Simulation summary

Compound  Space group  Case  Theory  Remark  Result
BAs  F-43m  Cd on B's site at the B core of the 90° Shockley partial, Burgers vector 1/6⟨112⟩, line along ⟨110⟩, glide plane (111), core structure: glide set, with the double-period reconstruction, one defect per 13.5 Å of line  DFT (r2SCAN)  -  shortest interatomic distance from Cd in the bulk crystal (charge state -1) 2.39 angstrom; Lowdin charge of Cd, bulk defect in charge state -1 1.34 e
amorphous InGaO_x (In/Ga = 2/1)  -  In atom (bonded to 6 O; 3.67 Å from the defect) at interstitial H (charge -1; as H on metal; nearest metals Ga at 1.5 Å, In at 2.5 Å, Ga at 2.6 Å, Ga at 3.1 Å and In at 3.4 Å)  LAK on r²SCAN geometries  such values missed their lab check, which had only other elements; a learned potential made the glass; usually not the lowest form at this charge; includes a lasting rearrangement of the glass  ¹¹⁵In quadrupolar coupling constant C_Q 127 MHz
clean InAs(110)  -  etch step *AsH2 + *AsH → *As + AsH3(g) (AsH3 forming from AsH2 and a neighbouring AsH; once the site has reacted with 3 HBr), in-plane supercell area: 1.57 nm2  ωB97M-V//r²SCAN+rVV10  not checked against measurements; a better way to the gas may need less; includes a rearrangement after desorption  energy change on desorption of the gaseous product -0.09 eV
clean NiSi(010) (Pnma setting, b the shortest axis)  -  N atom (bonded to H, C and Si) of intact adsorbed SiH2(NHtBu)2, surface coverage 0.44 nm⁻²  RPBE ΔSCF on r²SCAN+rVV10 geometries  its lab check passed, but had no case like this; the thin slab distorts; the surface is metastable, as it has a lower form  binding energy of the N 1s photoemission line (zero at the Fermi level, calibrated using one measured line) 398.59 eV